{"compound": "α-cristobalite SiO2(101) with 4.9 Q³ silanols/nm²", "system": "surface O atom (bonded to Si, and to Si of the adsorbate; 0.1 Å above the adsorbate-free surface's top heavy atom) beside the adsorbed product of the step O-SiMe2(NMe2)* → O-SiHMe2* + MeN=CH2 (earlier: SiMe2(NMe2)2 binds at O-H and loses NMe2 as HNMe2), adsorbate coverage of 0.61 per nm²", "method": "r2SCAN on r2SCAN+rVV10 geometries", "remark": "the product may have lower forms", "ground-state q_Bader(O) [e]": -1.63, "QTAIM charge of O in the presence of the core hole, including the hole's charge [e]": -0.91}
{"compound": "monoclinic O2Zr", "space_group": "P2_1/c", "system": "(Cl_O–H_i) defect complex, q = +2, 3-fold coordinated O site, host O–Zr bond lengths 2.05–2.16 Å", "method": "r2SCAN meta-GGA", "O Bader charge (one atom, 0.9 Å from the defect center) [e]": -1.35, "Zr Bader charge (one atom, 1.9 Å from the defect center) [e]": 2.60, "Zr Bader charge (one atom, 2.4 Å from the defect center) [e]": 2.65, "O Bader charge (one atom, 2.6 Å from the defect center) [e]": -1.35, "O Bader charge (one atom, 2.9 Å from the defect center) [e]": -1.35, "Zr Bader charge (one atom, 2.9 Å from the defect center) [e]": 2.66}
{"compound": "hydroxylated m-HfO2(-111) with terminal and bridging OH coverages of 2.3 and 2.3 nm⁻²", "system": "surface O atom (bonded to H and Hf, and to Ru of the adsorbate; accepting an H bond from O; 0.1 Å above the adsorbate-free surface's top heavy atom) beside the adsorbed product of the step Ru(chd)(CO)3 → Ru(chd)(CO)2* + CO (chd = 1,3-cyclohexadiene), adsorbate coverage of 0.76 per nm²", "method": "r2SCAN on r2SCAN+rVV10 geometries", "remark": "the product may have lower forms", "ground-state q_Bader(O) [e]": -1.26, "QTAIM charge of O in the presence of the core hole, including the hole's charge [e]": -0.85}
{"compound": "Ru(0001), with a quarter layer of O in hcp hollows (2×2)", "system": "O atom (bonded to C, and to Ru of the surface) of intact adsorbed COS, coverage 0.99 per nm²", "method": "r2SCAN on r2SCAN+rVV10 geometries", "remark": "partly dissociated, with a bond stretched by over 18%; at best metastable, as a reacted form is lower", "ground-state q_Bader(O) [e]": -1.10, "QTAIM charge of O in the presence of the core hole, including the hole's charge [e]": -0.73, "adsorbate Bader electron gain in the core-hole state (overstates charge transfer)": 0.81}
{"compound": "hexagonal La2O3", "system": "Sb_La center, q = +2, 4-fold coordinated O site, host O–La bond lengths 2.37–2.45 Å", "method": "r2SCAN meta-GGA", "O Bader charge (one atom, 1.6 Å from the defect center) [e]": -1.34, "⟨q_Bader⟩ over 3 O atoms at 2.1 Å from the defect centre [e]": -1.34, "⟨q_Bader⟩ over 3 La atoms at 2.6 Å from the defect centre [e]": 2.10, "⟨q_Bader⟩ over 3 O atoms at 3.7 Å from the defect centre [e]": -1.37, "⟨q_Bader⟩ over 3 O atoms at 3.8 Å from the defect centre [e]": -1.41, "La Bader charge (one atom, 4.2 Å from the defect center) [e]": 2.10}
{"compound": "amorphous Al2O3 with 7.2 OH per nm²", "system": "surface O atom (bonded to 2 H and Al; 0.1 Å below the adsorbate-free surface's top heavy atom) beside reacted HCl (split into Cl (on Al) and H (on O)), coverage 0.90 per nm²", "method": "r2SCAN on r2SCAN+rVV10 geometries", "remark": "one small patch, and a learned potential made the glass; the surface is metastable, as it has a lower form; other products may be lower", "ground-state q_Bader(O) [e]": -1.42, "QTAIM charge of O in the presence of the core hole, including the hole's charge [e]": -1.03}
{"compound": "cubic O3Y2", "system": "(H_i–O_i) defect complex, charge state +1", "method": "r2SCAN meta-GGA", "O Bader charge (one atom, 2.8 Å from the defect center) [e]": -1.47, "Y Bader charge (one atom, 2.9 Å from the defect center) [e]": 2.19, "Y Bader charge (one atom, 3.3 Å from the defect center) [e]": 2.21, "Y Bader charge (one atom, 3.4 Å from the defect center) [e]": 2.19, "Y Bader charge (one atom, 3.7 Å from the defect center) [e]": 2.20, "Y Bader charge (one atom, 3.8 Å from the defect center) [e]": 2.21}
{"compound": "InGaZnO4 (amorphous, bare surface)", "system": "surface O atom (bonded to Zn and 2 Ga; 0.9 Å below the surface's top heavy atom)", "method": "r2SCAN on r2SCAN+rVV10 geometries", "remark": "one small patch, and a learned potential made the glass", "ground-state q_Bader(O) [e]": -1.25, "QTAIM charge of O in the presence of the core hole, including the hole's charge [e]": -0.75}
{"compound": "Ru(0001)/a-SiO2/Ru(0001) MIM structure with 1.1 added oxygen atoms per nm²", "system": "O atom (bonded to 1 Si at 1.61 Å and 1 Ru at 1.99 Å with an angle of 121°; 2.0 Å into the amorphous SiO2 from the electrode's outer plane) in a stack", "method": "r2SCAN meta-GGA", "remark": "one small model of the interface", "q_Bader(O) in the ground state [e]": -1.39, "electron accumulation on the atom upon its core ionization, counted over bands within approx. 1 eV of the Fermi level": -0.03}
{"compound": "bare CoSi2(111), ending in a Si-Co-Si trilayer", "system": "O atom (in OH; bonded to H, and to Si of the surface) of reacted EtCOOH (split into C3H5O (on Co and Si) and OH (on Si)), coverage 0.91 per nm²", "method": "r2SCAN on r2SCAN+rVV10 geometries", "remark": "other products may be lower", "ground-state q_Bader(O) [e]": -1.44, "QTAIM charge of O in the presence of the core hole, including the hole's charge [e]": -0.92, "adsorbate Bader electron gain in the core-hole state (overstates charge transfer)": 0.39}
{"compound": "2H-MoS2", "space_group": "P6_3/mmc", "system": "(O_S–V_S) defect complex, 2H polytype, at the measured lattice, charge 0, atom: O with 3 Mo at 2.04 Å, part of the defect", "method": "r2SCAN meta-GGA", "O Bader charge q (ground state) [e]": -1.05}
{"compound": "gaseous tetraethoxysilane (Si(OEt)4)", "system": "O atom (bonded to C and Si; one of 4 alike), in the isolated-molecule limit", "method": "r2SCAN on r2SCAN+rVV10 geometries", "ground-state q_Bader(O) [e]": -1.40, "QTAIM charge of O in the presence of the core hole, including the hole's charge [e]": -0.78}
{"compound": "hydroxylated cubic bixbyite In2O3(111) (3.4 bridging OH/nm²)", "system": "surface O atom (bonded to H and In, and to Hf of the adsorbate; 0.8 Å above the adsorbate-free surface's top heavy atom) beside the adsorbed product of the step O-H* + Hf(NMe2)4 → O-Hf(NMe2)3* + HNMe2, adsorbate coverage of 0.56 per nm²", "method": "r2SCAN on r2SCAN+rVV10 geometries", "remark": "the product may have lower forms", "ground-state q_Bader(O) [e]": -1.30, "QTAIM charge of O in the presence of the core hole, including the hole's charge [e]": -0.82}
{"compound": "TiN(001)/m-HfO2(010)/TiN(001) stack", "system": "added O atom (bonded to 5 Ti at 2.12 to 2.22 Å; in the electrode's outer plane) at O on N's site (in the electrode's outer plane) in a stack", "method": "r2SCAN meta-GGA", "remark": "one small model of the interface; the stack has a lower, rebuilt form", "q_Bader(O) in the ground state [e]": -1.40}
{"compound": "Pt(111) (clean surface)", "system": "O atom (in ClMoO2; bonded to Mo, and to Pt of the surface) of the adsorbed product of the step MoO2Cl2 → MoO2Cl* + Cl*, adsorbate coverage of 0.94 per nm²", "method": "r2SCAN on r2SCAN+rVV10 geometries", "remark": "the program warned about the relaxation's electronic state; the product may have lower forms", "ground-state q_Bader(O) [e]": -0.82, "QTAIM charge of O in the presence of the core hole, including the hole's charge [e]": -0.61, "adsorbate Bader electron gain in the core-hole state (overstates charge transfer)": 0.81}
{"compound": "HfO4Zr", "space_group": "Pc", "system": "(W_Hf–V_Zr) defect complex, polar orthorhombic phase, Hf and Zr in alternate (001) planes, charge -2, atom: O with 1 W at 1.78 Å and 1 Zr at 2.25 Å, 1.8 Å from the defect", "method": "r2SCAN meta-GGA", "O Bader charge q (ground state) [e]": -0.99, "Bader charge difference Δq of O (defective minus pristine crystal) [e]": 0.33}